Q: What does rev-vdW-DF2//r²SCAN+rVV10 give for a full inhibitor layer of (dimethylamino)trimethylsilane (bound by SiMe3(NMe2) + H* → SiC3H9* + C2H7N) on a-SiO2 slab with 4.1 surface OH per nm² (1.45 nm² cell, 2.8 molecules per nm²) (remark: r2SCAN+rVV10 missed its lab check on layers' densities and losses; one patch of a glass that a learned potential made; the slab has a lower form)?
A: The mean reaction energy per molecule is -0.80 eV and the reaction energy of putting back the most weakly held molecule is -0.54 eV.

Task: estimate the optB88-vdW//r²SCAN+rVV10 result for a full inhibitor layer of ethanol (bound by EtOH → C2H5O* + ½ H2) on bare TiN(100) (1.78 nm² cell, 6.7 molecules per nm²) (remark: r2SCAN+rVV10 missed its lab check on layers' densities and losses).
Answer: mean reaction energy per molecule -1.51 eV and reaction energy of putting back the most weakly held molecule -1.42 eV

Q: What does optB88-vdW//r²SCAN+rVV10 give for a full inhibitor layer of 1-octanethiol (bound by OctSH + NH2* → C8H17S* + NH3) on amorphous Si3N4 with 4.3 NH2 and 4.3 NH per nm² (1.16 nm² cell, 3.4 molecules per nm²) (remark: r2SCAN+rVV10 missed its lab check on layers' densities and losses; one patch of a glass that a learned potential made; the slab has a lower form; this layer may not form)?
A: The mean reaction energy per molecule is -0.75 eV and the reaction energy of putting back the most weakly held molecule is -0.83 eV.

Q: What does rev-vdW-DF2//r²SCAN+rVV10 give for a full inhibitor layer of acetylacetone (enol) (bound by Hacac + OH* → C5H7O2* + H2O) on a-HfO2 slab with 6.7 surface OH per nm² (1.19 nm² cell, 3.3 molecules per nm²) (remark: r2SCAN+rVV10 missed its lab check on layers' densities and losses; one patch of a glass that a learned potential made)?
A: The mean reaction energy per molecule is -0.41 eV and the reaction energy of putting back the most weakly held molecule is -0.13 eV.

Task: estimate the ωB97M-V//r²SCAN+rVV10 result for a full inhibitor layer of benzenethiol (bound by PhSH + OH* → C6H5S* + H2O) on a-Al2O3 slab with 7.2 surface OH per nm² (1.11 nm² cell, 2.7 molecules per nm²) (remark: r2SCAN+rVV10 missed its lab check on layers' densities and losses; one patch of a glass that a learned potential made; the full layer is unfavourable at 200 °C and 100 Pa; the slab has a lower form).
Answer: mean reaction energy per molecule -0.08 eV and reaction energy of putting back the most weakly held molecule 0.17 eV

Task: estimate the r²SCAN+rVV10 result for a full inhibitor layer of (dimethylamino)dimethyl(octyl)silane (bound by SiMe2(nOct)(NMe2) → SiC11H26N* + CH3*) on clean (110) facet of W (1.48 nm² cell, 1.3 molecules per nm²) (remark: this method missed its lab check on layers' densities and losses; this form may be reached only by further steps).
Answer: mean reaction energy per molecule -3.25 eV and reaction energy of putting back the most weakly held molecule -2.86 eV

Task: estimate the rev-vdW-DF2//r²SCAN+rVV10 result for a full inhibitor layer of butylphosphonic acid (bound by BuPO3H2 + H* → PC4H10O3* + H2) on Si(100)-(2×1):H with one H per dimer atom (1.18 nm² cell, 5.1 molecules per nm²) (remark: r2SCAN+rVV10 missed its lab check on layers' densities and losses; this layer may not form).
Answer: mean reaction energy per molecule -1.42 eV and reaction energy of putting back the most weakly held molecule -0.93 eV

Task: estimate the r²SCAN+rVV10 result for a full inhibitor layer of 3-hexyne (bound by hexyne → C6H9* + ½ H2) on clean (0001) facet of Ru (1.57 nm² cell, 3.2 molecules per nm²) (remark: this method missed its lab check on layers' densities and losses).
Answer: mean reaction energy per molecule -2.70 eV and reaction energy of putting back the most weakly held molecule -1.44 eV

Q: What does rev-vdW-DF2//r²SCAN+rVV10 give for a full inhibitor layer of benzaldehyde (bound by benzaldehyde → C7H5O* + ½ H2) on clean (111) facet of Cu (1.48 nm² cell, 4.7 molecules per nm²) (remark: r2SCAN+rVV10 missed its lab check on layers' densities and losses; the full layer is unfavourable at 200 °C and 100 Pa; this layer may not form)?
A: The mean reaction energy per molecule is -0.08 eV and the reaction energy of putting back the most weakly held molecule is 0.21 eV.

Q: What does optB88-vdW//r²SCAN+rVV10 give for a full inhibitor layer of pyrrole (bound by pyrrole → C4H4N* + ½ H2) on bare Mo(110) (1.54 nm² cell, 4.6 molecules per nm²) (remark: r2SCAN+rVV10 missed its lab check on layers' densities and losses; the full layer is unfavourable at 200 °C and 100 Pa)?
A: The mean reaction energy per molecule is -1.36 eV and the reaction energy of putting back the most weakly held molecule is -0.24 eV.